Calculated properties

MACE-MPA-0 (machine-learned potential) run on Ba2BiPO6 [Fm-3m, cubic] finished: lowest Γ-point phonon frequency excluding acoustic modes (imaginary reported as negative) = 62.93 1/cm